crystal & case & method & remark & Eb to the domain wall (positive if attractive) [eV] & unsigned energy difference of the defect between the two domains [eV] \\
\hline
Nb in place of Ta at the 180° domain wall on (11-20) in R3c LiTaO3 & the Y wall, charge 0, defect at (0, 0, 0) of the non-polar parent's rhombohedral cell, one defect per 81 Å² of wall & PBEsol on r²SCAN+rVV10 geometries & not checked against measurements & -0.007 & 0.001 \\